Task: estimate the r2SCAN+rVV10 result for the (001) surface of antipolar orthorhombic (Pbca) ZrO2 (long axis a, with water at a chemical potential of -1.5 eV from a free molecule's energy at 0 K, lowest termination found) (remark: not checked against measurements).
Answer: water coverage 3.8 H2O per nm²